Calculated properties

Q: What does HSE06 hybrid DFT give for a (100)-oriented melilite-type ZnBa$_{2}$Ge$_{2}$OS$_{6}$ surface (S termination above Ba, from the bulk band edges)?
A: The ionization potential (IP) is 6.82 eV.

Task: estimate the HSE06 hybrid DFT result for the (01-1) surface of KC6O3NH2Cl2 (space group P-1) (ending in half a plane of Cl over H, from the bulk band edges).
Answer: ionization potential (IP) 5.53 eV

Task: estimate the HSE06 hybrid DFT result for a (100)-oriented FeLaCaSbO$_{6}$ surface (space group P1, No. 1) (O termination above O, O and CaLaFeSb, from the bulk band edges).
Answer: ionization potential (IP) 4.74 eV

Task: estimate the r2SCAN meta-GGA result for the (221) surface of La2SnS5 (space group Pbam) (ending in LaS over S, from the bulk band edges).
Answer: ionization potential (IP) 4.61 eV

Task: estimate the r2SCAN meta-GGA result for a (01$\bar{1}$2)-oriented AlScCO surface (space group R$\bar{3}$m, No. 166) (Al termination above O, from the bulk band edges).
Answer: ionization potential (IP) 3.32 eV

Q: What does HSE06 hybrid DFT give for the (100) surface of EuAsO4 (space group I41/amd) (ending in O over EuAsO2, from the bulk band edges)?
A: The ionization potential (IP) is 8.98 eV.

Task: estimate the r2SCAN+rVV10 result for a (10$\bar{1}$7)-oriented ordered Sr$_{0.5}$Ca$_{0.5}$Te surface (space group R$\bar{3}$m, No. 166) (half a plane of Sr termination above Te, from the bulk band edges).
Answer: ionization potential (IP) 4.32 eV

Task: estimate the HSE06 hybrid DFT result for a (001)-oriented VO$_{12}$S$_{3}$ surface (space group P$\bar{1}$, No. 2) (O termination above 2 O, from the bulk band edges) (remark: The electron affinity lies outside the usual range, so it may be wrong).
Answer: ionization potential (IP) 9.95 eV

Task: estimate the HSE06 hybrid DFT result for a (10$\bar{1}$4)-oriented TlKO$_{2}$ surface (space group R$\bar{3}$m, No. 166) (O termination above KTl, from the bulk band edges).
Answer: ionization potential (IP) 5.31 eV

Task: estimate the r2SCAN meta-GGA result for a (11$\bar{2}$0)-oriented PdCa$_{4}$O$_{6}$ surface (space group R$\bar{3}$c, No. 167) (Ca$_{2}$O$_{2}$ termination above Ca, from the bulk band edges).
Answer: ionization potential (IP) 4.40 eV

Q: What does r2SCAN meta-GGA give for a (101)-oriented AlPt$_{2}$Ti$_{2}$Sb surface (space group I$\bar{4}$2d, No. 122) (half a plane of Pt termination above TiSb, from the bulk band edges)?
A: The ionization potential (IP) is 4.59 eV.

Task: estimate the r2SCAN+rVV10 result for the (310) surface of Ca3AsBr3 (space group Pm-3m) (ending in CaAs (out of CaAsBr) over half a plane of Ca2Br2, CaAs (out of CaAsBr) and Ca2Br2, from the bulk band edges).
Answer: ionization potential (IP) 4.70 eV